Computed values

- H_i near the a-Al2O3/a-In3GaZn2O8 interface, 6.8 Å inside a-In3GaZn2O8 from interface 2, coordinated by 1 O (q = +1) or by 1 In and 1 Zn (q = -1), E_F = E_V of a-In3GaZn2O8, H2 molecule reference: HISS (remark: one site in one model; not checked against measurements) defect formation energy E_f for q = +1 -4.17 eV, defect formation energy E_f for q = -1 4.05 eV
- gas-phase negative ion formation via e⁻ + C3F3 → CFCCF + F⁻, parent molecule: trifluoropropargyl radical: CCSD(T)//ωB97X-D3(BJ) (remark: not checked against measurements; a ground state's spin is unsure) thermodynamic threshold (T = 0 K) 1.22 eV